Calculated properties

## Ru_Ni defect 1.4 Å beneath the Al-terminated (100) surface of NiAl
r²SCAN+rVV10 on rescaled rev-vdW-DF2 geometries results
remark: the same calculation in rev-vdW-DF2 missed its lab check on pure metals
segregation energy (from the like site 4.3 Å deep, negative if this site is favored): -0.29 eV

## CdSe (cadmium selenide) (No. 186), Ca_Cd at the (0001) I2 stacking fault, charge 0
PBEsol on rescaled r²SCAN geometries (VASP) results
remark: not checked against measurements
segregation energy (on the site nearest the fault plane, negative if bound): 0.039 eV
segregation energy (on the lowest site near the fault, negative if bound): 0.019 eV

## HfN (hafnium nitride) (No. 225), substitutional Cl on the N site at the coherent (111) twin boundary with the mirror plane on the cation layer
r²SCAN results
remark: not checked against measurements; the reference site may not be converged
segregation energy (on the site nearest the fault plane, negative if bound): -0.171 eV
change in the fault energy per 1% of sites (estimated for a dilute random solution): 6.1 mJ/m²

## SiC (P63mc), interstitial Na at the single Shockley stacking fault (4,2) on (0001), 6H polytype, Zhdanov numbers counted towards the Si face, charge +1
r²SCAN results
remark: not checked against measurements
segregation energy (on the lowest site near the fault's middle, negative if bound, from the side of the polar fault on which the guest's energy is lower): 0.044 eV